thermal ALD of Pt on Pt(111) from Pt(CH3)3Cp, then O2, then H2, doses: 10 Pa for 2 s then 100 Pa for 10 s then 100 Pa for 10 s, with 5 s purges
functional: a mean-field microkinetic model on r²SCAN+rVV10//rev-vdW-DF2 (worse than guessing on published processes)
remark: this model missed its lab check; the precursor already loosens a ligand as it lands; the model has no sink for the precursor's carbon, so any that stays limits growth; no growth of Pt; that may be false, as this functional puts deposition too far uphill
net Pt growth per cycle at 100 °C: 0.00 atoms/nm²
net Pt growth per cycle at 200 °C: 0.073 atoms/nm²